crystal, system, method, remark, XPS chemical shift of C 1s vs. C bonded to 4 H in CH4(g) (adsorbate-free surface work function added) [eV]
pristine iridium (111) substrate, "C atom (in C5H7CuO2; bonded to H and 2 C) of the adsorbed product of the step Cu(acac)2 → Cu(acac)* + acac*, coverage = 0.98/nm2", PBEsol ΔSCF on r2SCAN+rVV10 geometries, "not checked against measurements; the product may have lower forms; the hole is probably overscreened in this small cell; a charge-transfer final state, so the main line may lie higher", -1.22